HSE06 predicts that gadolinium hafnate (Fd-3m) has a computed smallest direct gap of 5.01 eV. r2SCAN predicts that Sc10Sn3Te3 (P-62m) has an atomic volume of 23.1 A^3/atom. HSE06 gives ordered BeGe0.5Si0.5N2 (I-4) a minimum direct CB1–CB2 splitting near the CBM (HSE06, up to 5 eV) of 0.02 eV. r2SCAN+rVV10 gives NaSnP (P6_3mc) a calculated density of 3.80 g cm⁻³, a formation energy with respect to competing phases of -40 meV/atom and a cohesive energy E_c of 3.11 eV atom⁻¹. r2SCAN+rVV10 predicts that NaAgTe (Pnma) has an atomic volume of 24.7 A^3/atom. r2SCAN gives YCu4P2 (P4_2/mnm) a G-modulus of 61 GPa and an elastic modulus (E) of 159 GPa. r2SCAN+rVV10 predicts that ZrNBr (R-3m) has a bulk modulus B_0 of 54 GPa. PBEsol predicts that Ti3AuN (Pm-3m) has a calculated density of 8.62 g cm⁻³ and a density of states at the Fermi level of 1.16 per eV per atom. r2SCAN+rVV10 gives In2Te (P-3m1) an enthalpy of formation of -0.27 eV atom⁻¹. Experiment gives In2Te (phase not stated) a formation enthalpy of -19 kcal/mol (298 K). r2SCAN predicts that tungsten diarsenide (20-1) (C2/m) (slab: large) has a r²SCAN adsorption energy of O of 0.36 eV. r2SCAN gives RaPd6Ga4 (P-6m2) an atomic volume of 17.5 A^3/atom. r2SCAN gives CaCuSn3 (I4mm) a magnetization M of 0.00 μ_B/atom. r2SCAN+rVV10 gives La2ZrO5 (210) (Pnma) an ionization potential (semilocal DFT) of 6.13 eV and a χ (semilocal DFT) of 1.64 eV. r2SCAN gives interstitial He in Fe7Ni3 (C2/m) a binding energy for single-He insertion of -4.12 eV, a volume occupied by a single inserted He atom of 8.5 Å^3 and a change in the cell's net magnetic moment due to a single helium interstitial of -0.40 μ_B. r2SCAN gives YNiSi3 (Cmmm) a G-modulus of 94 GPa and an elastic modulus (E) of 226 GPa. r2SCAN predicts that V2Cu (Immm) has an atomic volume of 13.2 A^3/atom.